| Compound | Space group | Case | Functional | Result |
|---|---|---|---|---|
| MoS2 | - | sheet | RPBE | electron affinity 4.2 eV |
| TiCr3Al2C2 | P3m1 | under +1.12% shear between [1-100] and [11-20] | DFT (PBEsol) | density of states within about 0.2 eV of the Fermi level 0.596 states/eV per atom; energy relative to the unstrained cell 0.623 meV/atom; shear stress 1.555 GPa |
| In7P3Sb4 | R3m | - | PET-MAD-S 1.6+D3(BJ) (machine-learned potential) | formation energy -0.2 eV per atom |
| ZrTiNbN3 | I4mm | +1% (001) biaxial strain, out-of-plane dimension fixed | DFT (PBE) | mean distance to the nearest neighbour 2.151 Å; shortest distance from Nb to its first shell of neighbours 2.134 Å; longest distance from Nb to its first shell of neighbours 2.357 Å |